Simulation summary

Compound, Symmetry, Functional, Remark, Energy of mixing from Ba2H3NSe6 and Sr2H3NSe6 in the P-62m structure [meV/atom]
hexagonal BaSrH3NSe6, "P-62c, hexagonal", LAK, doubtful: it includes the strain energy of another functional's geometry, 6.251